Simulation summary

Task: estimate the B2GP-PLYP-D3(BJ)//ωB97X-D3(BJ) result for the dissociation of CHFI into CHF and I in the gas phase (remark: not checked against measurements).
Answer: bond strength (BDE, 0 K) 2.16 eV